DFT results

ωB97X-D3(BJ) run on the gas-phase reaction Al(CH3)3 + B(OH)(OSiH3)2 → Al(OB(OSiH3)2)(CH3)2 + CH4, second reactant: a molecular model of boron's hydroxyl; surface modeled: silica (remark: the new group bends back onto the metal, which a surface may not allow) finished: zero-point contribution to the reaction enthalpy = 0.9 kJ/mol